| Compound | Symmetry | Case | Functional | Remark | Result |
|---|---|---|---|---|---|
| CsZn2Al2 | I4/mmm | - | DFT-PBEsol | - | atomic volume 24 A^3/atom |
| SbAlSe<sub>2</sub>Te | - | two-dimensional (2D) nanosheet, on the lattice of SbScSe2Te | DFT-PBEsol | without LO-TO splitting | highest-frequency Γ mode without LO–TO splitting 312 1/cm |